Simulation summary

## bond cleavage in isolated Ni(CO)₂(N₂)⁻ giving Ni(CO)₂⁻ + N₂
ωB97M-V//ωB97X-D3(BJ) results
remark: not checked against measurements; the double hybrid and the other functionals disagree
dissociation energy (T = 0 K): 0.62 eV

## interstitial O at the coincidence interface of B20 CoSi(001) with two sheets of graphene, 1 solute per 0.77 nm², 4:15 surface-cell coincidence, twist 15°, graphene strain 0.8% and -3%
rev-vdW-DF2 results
remark: the same calculation in r2SCAN missed its lab check; an idealized interface, with no sites tried inside the graphene; the interface was relaxed in a higher electronic state
Rice-Wang strengthening energy per solute atom (negative if embrittling) with the solute on the graphene fracture surface: 3.56 eV

## bare (110)-oriented molybdenum surface, Cl atom (in ClMo; bonded to Mo) of reacted MoCl5 (split into ClMo (on Mo) and 4 × Cl (on Mo)), adsorbed at a surface density of 0.89 × 10¹⁴ per cm²
r²SCAN ΔSCF on r²SCAN+rVV10 geometries results
remark: not checked against measurements; other products may be lower
initial-state component of the Cl 2p3/2 binding energy shift with respect to Cl bound to H in gaseous HCl, vacuum-referenced by adding the adsorbate-free surface's work function: -1.12 eV

## amorphous Ga-Zn mixed oxide with a molar Ga-to-Zn ratio of 1:1, Ga atom (bonded to 5 O at 1.82 to 2.32 Å), no defects, quench #1
r²SCAN with semicore states results
remark: such values missed their lab check; a learned potential made the glass
C_Q(⁷¹Ga): -28.0 MHz

## Al1 Ir1 (space group Pm3̄m), self-supporting film (orientation (110), thickness 1.91 nm), 9 ML, T = 300 K, I ∥ [11̄0]
PBEsol on rescaled r²SCAN geometries results
remark: not checked against measurements
width-normalized ballistic conductance: 6.84 G₀/nm
area-specific ballistic conductance G_bal/A: 0.279 ×10¹⁵ S/m²
ballistic conductance per unit area relative to bulk: 0.868
electrical conductivity normalized to the bulk value for the same constant relaxation time: 0.765

## cubic diamond (carbon), Ti on a lattice site (Ti(C)), charge -1, spin 1/2, about D2d symmetry, nucleus: C with 4 C at 1.53 to 1.55 Å, 4.37 Å from the atom with the most spin, mean of 8 alike
PBEsol on HSE06 geometries results
isotropic ¹³C hyperfine coupling constant: 5.76 MHz
¹³C anisotropic hyperfine parameter b (A∥ = a + 2b): 0.25 MHz
site spin magnetisation (Voronoi-cell integration): 0.002 electrons

## splitting of an adsorbed H₂O₂ molecule into 2 OH adspecies on Ni(111)
RPBE//rev-vdW-DF2 results
remark: not checked against measurements
reaction energy relative to isolated adsorbed species, without coadsorbate interactions: -3.12 eV

## amorphous In-Zn oxide (In:Zn = 1:1), O atom (bonded to 3 In and 1 Zn at 2.03 to 2.38 Å), defect-free, quenched sample 3
HSE06 on r²SCAN geometries results
remark: such values missed their lab check; a learned potential made the glass
C_Q (e²qQ/h) of ¹⁷O: 2.40 MHz

## CH₃CHCH₂ adsorbed on CoSi(100) exposing both Co and Si atoms
r²SCAN+rVV10//rev-vdW-DF2 results
remark: the same calculation in rev-vdW-DF2 missed its lab check; the slab's lower magnetic state isn't used
adsorbate binding energy (negative = attractive): -1.47 eV
formation energy w.r.t. CH₄(g) + H₂(g): 1.70 eV

## tetragonal PbTiO3 (space group P4mm), P on Ti's site
HSE results
remark: this method missed its lab check on levels
emission linewidth at 300 K for hole capture by the 0 charge state: 0.68 eV

## Ru (space group P63/mmc), jump of one solute Ir atom into a neighboring Ru vacancy, 2.7 Å jump with fractional vector 1, 1, 0
RPBE results
remark: not checked against measurements
forward hop barrier: 2.36 eV

## In-Ga-Zn oxide (amorphous, 4:2:3 metal atomic ratio), In atom (bonded to 6 O; 2.71 Å from the defect) at interstitial H (charge +1; as a hydroxyl; nearest metals Zn at 2.4 Å, Zn at 2.5 Å, Ga at 2.6 Å, In at 2.7 Å and In at 2.8 Å)
HSE06 on r²SCAN geometries results
remark: such values missed their lab check, which had only other elements; a learned potential made the glass
C_Q (e²qQ/h) of ¹¹⁵In: 252 MHz

## ferroelectric t-PbTiO₃(001) (P4mm) between (001)-oriented platinum plates with no voltage across them, 17 cation planes thick, ending in PbO, fcc Pt strained to fit the film, single domain, with Ba in place of all the outermost cations at its top interface
r²SCAN+rVV10 results
remark: not checked against measurements; carriers spilled into the film in r2SCAN+rVV10, so barriers and fields reflect a pinned band edge, not the interface; an interface reacted
difference in average electron barrier height of the two interfaces (polarization up minus down): -0.70 eV
bias V_TE on the top electrode for degenerate ±P states (linear approximation): -0.03 V

## In-Ga-Zn oxide (amorphous, 1:3:2 metal atomic ratio), O atom (bonded to 3 Ga and 1 Zn; 3.20 Å from the defect) at an O vacancy (charge 0; the missing O was bonded to 1 Ga and 3 Zn; nearest metals Zn at 1.4 Å, Ga at 1.6 Å, Zn at 2.0 Å, Zn at 2.0 Å and Ga at 3.1 Å)
HSE06 on r²SCAN geometries results
remark: such values missed their lab check; a learned potential made the glass
C_Q (e²qQ/h) of ¹⁷O: -2.42 MHz

## peroxide O-O bond arising from self-trapping of holes (net charge +2) in the amorphous InGaZnO₄ network, within a few Å of an O site at the valence band maximum, originally coordinated to four Zn atoms at 1.89, 1.98, 2.00 and 2.00 Å
HSE06 (relaxed in HSE06) results
remark: a learned potential made the glass; not checked against measurements, and a related check on crystals missed; one site in one model
defect correlation energy U_eff: -0.67 eV

## single W adatom on the Cu(100) surface
r²SCAN+rVV10 results
remark: this method missed its lab check on metal adatoms; functionals disagree on its spin
E_ad, free-atom reference (negative for exothermic adsorption): -3.526 eV